DFT results

Calculations on monoclinic La4Y2C3Se3 (space group C2/m) with PBEsol (remark: doubtful: the cell and its end members may not have kept one structure) yield an energy of mixing ΔE_mix (reference states: Y2CSe and La2CSe, both in space group R-3m) of 25.56 meV/atom.
Calculations on monoclinic LaY5C3Se3 (space group Cm) with LDA (remark: doubtful: it includes the strain energy of another functional's geometry) yield an energy of mixing ΔE_mix (reference states: Y2CSe and La2CSe, both in space group R-3m) of 18.43 meV/atom.